| Formula | System | Functional | Remark | Result |
|---|---|---|---|---|
| amorphous In-Ga-O with In:Ga = 1:2 | Ga atom (bonded to 4 O; 2.76 Å from the defect) at interstitial H (charge -1; as a hydroxyl; nearest metals Ga at 2.4 Å, Ga at 2.5 Å, Ga at 2.8 Å, In at 2.9 Å and In at 3.2 Å) | LAK on r2SCAN geometries | such values missed their lab check; a learned potential made the glass; metals trap two of the electrons, and in HSE06 such forms are almost never as stable as charge +1; includes a lasting rearrangement of the glass | nuclear quadrupole coupling constant C_Q of ⁷¹Ga 19.5 MHz |
| amorphous Ga-Zn-O with Ga:Zn = 5:1 | Ga atom (bonded to 4 O; 3.55 Å from the defect) at interstitial H (charge -1; as H on metal; nearest metals Ga at 1.7 Å, Zn at 1.7 Å, Ga at 3.0 Å, Ga at 3.1 Å and Ga at 3.2 Å) | r2SCAN | such values missed their lab check; a learned potential made the glass; usually not the lowest form at this charge; includes a lasting rearrangement of the glass | nuclear quadrupole coupling constant C_Q of ⁷¹Ga -17.1 MHz; EFG tensor asymmetry 0.41 |
| amorphous Ga-Zn oxide (Ga:Zn = 2:1) | Ga atom (bonded to 4 O; 3.42 Å from the defect) at an O vacancy holding one H (charge +1; as H on metal; the missing O was bonded to 2 Ga and 1 Zn; nearest metals Ga at 2.1 Å, Zn at 2.4 Å, Ga at 2.5 Å, Ga at 2.6 Å and Zn at 3.2 Å) | HSE06 on r2SCAN geometries | such values missed their lab check; a learned potential made the glass | nuclear quadrupole coupling constant C_Q of ⁷¹Ga 21.5 MHz |
| amorphous In-Ga oxide (In:Ga = 1:5) | Ga atom (bonded to 5 O; 3.38 Å from the defect) at interstitial H (charge -1; as a hydroxyl; nearest metals Ga at 2.4 Å, Ga at 2.5 Å, In at 2.6 Å, Ga at 3.0 Å and Ga at 3.1 Å) | LAK on r2SCAN geometries | such values missed their lab check; a learned potential made the glass; metals trap two of the electrons, and in HSE06 such forms are almost never as stable as charge +1 | nuclear quadrupole coupling constant C_Q of ⁷¹Ga -16.5 MHz |